Calculated properties

| Formula | Symmetry | Case | Theory | Solution energy of Al on the B site [eV] | Solution energy of Al on the B site at saturation [eV] | ΔV per Al-for-B substitution [Å^3] | Al_B–vacancy binding energy [eV] |
|---|---|---|---|---|---|---|---|
| PtB | No. 166 | dilute limit of Al doping | DFT (r2SCAN) | -0.19 | 1.67 | 8.6 | 0.22 |